DFT results

r2SCAN+rVV10 gives LuZr2Ti3CuTe2 (Amm2) a density of 7.66 g/cm³, an energy relative to competing phases of 49 meV atom⁻¹, a cohesive energy E_c of 5.06 eV per atom and an electronic density of states at the Fermi level N(E_F) of 0.78 per eV per atom. r²SCAN gives FeCoNi2 (P4/mmm) a density of 8.89 g/cm³, an energy relative to competing phases of 23 meV atom⁻¹, a cohesive energy E_c of 4.76 eV per atom and an electronic density of states at the Fermi level N(E_F) of 0.58 per eV per atom. r²SCAN predicts that BiPt5Se3 (Pc) has a density of 13.22 g/cm³, an energy relative to competing phases of 51 meV atom⁻¹, a cohesive energy E_c of 4.54 eV per atom and an electronic density of states at the Fermi level N(E_F) of 0.37 per eV per atom. r2SCAN+rVV10 predicts that (NO)(PF6) (P1) has a density of 2.85 g/cm³ and a cohesive energy E_c of 3.98 eV per atom. r²SCAN predicts that BeAlB (F-43m) has a density of 2.56 g/cm³, a cohesive energy E_c of 4.61 eV per atom and an electronic density of states at the Fermi level N(E_F) of 0.013 per eV per atom. r²SCAN gives AgCdAlTeSe2 (C2221) a density of 5.27 g/cm³, an energy relative to competing phases of 53 meV atom⁻¹ and a cohesive energy E_c of 3.11 eV per atom. r²SCAN gives ordered W0.5Mo0.5O3 (P-1) a density of 5.84 g/cm³, an energy relative to competing phases of 6 meV atom⁻¹ and a cohesive energy E_c of 6.02 eV per atom. r2SCAN+rVV10 predicts that Ca2BiMnSe4 (P4/mmm) has a density of 5.40 g/cm³, an energy relative to competing phases of 154 meV atom⁻¹, a cohesive energy E_c of 3.99 eV per atom and an electronic density of states at the Fermi level N(E_F) of 0.26 per eV per atom. r2SCAN+U predicts that alpha-oxovanadium(IV) sulfate (P4/n) has a density of 3.40 g/cm³. In the lab, VO(SO4) (P4/n) shows a density of 3.36 g/cm³ (α, powder, X-ray density). r2SCAN+rVV10 gives copper dithiocyanate (P-1) a density of 2.56 g/cm³, an energy relative to competing phases of 341 meV atom⁻¹ and a cohesive energy E_c of 4.80 eV per atom. When Cu(SCN)2 (P-1) is measured, the density is 2.356 g/cm³. r2SCAN+rVV10 gives Ba6Ag2Zn (Fmmm) a density of 4.80 g/cm³, an energy relative to competing phases of 2 meV atom⁻¹, a cohesive energy E_c of 2.52 eV per atom and an electronic density of states at the Fermi level N(E_F) of 0.97 per eV per atom. r²SCAN gives Pd8Ge (Cmmm) a density of 11.05 g/cm³, an energy relative to competing phases of 26 meV atom⁻¹, a cohesive energy E_c of 4.25 eV per atom and an electronic density of states at the Fermi level N(E_F) of 1.03 per eV per atom.